First-principles data

DFT-LDA predicts that sylvanite (AgAuTe4) has an isotropic modulus of rigidity of 26.3 GPa, an isotropic modulus of elasticity E of 65.2 GPa, a Poisson's ratio of a randomly oriented polycrystal of 0.237, a C11 of 76.3 GPa, a C12 of 31.8 GPa and a C13 of 27.4 GPa. r2SCAN+D4 predicts that L12 FePd3 (Pm-3m, cubic) has a m_spin(Fe) of 3.56 Bohr magnetons and a m_spin(Pd) of 0.36 Bohr magnetons. In experiments on it, the ordered moment is 2.7 μB (Cu3Au type, for Fe) and the ordered moment is 0.4 μB (for Pd, approximate value).